Calculations on an O atom (in C2H7O2Si; bonded to H and O; accepting an H bond from O, donating an H bond to O) of the adsorbed product of the step O-SiMe2(NMe2)* + H2O2 → O-SiMe2(OOH)* + HNMe2 (earlier: SiMe2(NMe2)2 binds at O-H and loses NMe2 as HNMe2) on α-cristobalite SiO2(101) with 4.9 single silanols per nm² (coverage 0.61 per nm²) with r2SCAN on r2SCAN+rVV10 geometries (remark: the product may have lower forms) yield an atoms-in-molecules (AIM) charge on O in the ground state of -0.66 e.